Calculated properties

[rev-vdW-DF2] CH adsorbed on the mixed aluminum/scandium-terminated (111) face of Al3Sc already covered with 12.1 nitrogen atoms per square nanometer, 1.16 nm² cell (remark: the surface itself rearranges; the layer rearranges into a higher form than its reference, and a lower one may exist; the layer has a lower arrangement that the search missed; may include a further rebuilding of the surface): shortest C-Al distance (adsorbate C, surface Al) = 1.97 Å, shortest C-Sc distance (adsorbate C, surface Sc) = 2.36 Å, C-H bond length of the adsorbed species = 1.11 Å
[rev-vdW-DF2] CCHCC adsorbed on Al/Cu-terminated θ-CuAl2(101): shortest C-Al distance (adsorbate C, surface Al) = 1.98 Å, shortest C-Cu distance (adsorbate C, surface Cu) = 2.03 Å, length of the longest C-C bond within the adsorbed species = 1.44 Å, C-H bond length of the adsorbed species = 1.10 Å
[rev-vdW-DF2] CH3 adsorbed on Al-terminated Ni2Al3(10-11): shortest C-Al distance (adsorbate C, surface Al) = 2.00 Å, C-H bond length of the adsorbed species = 1.10 Å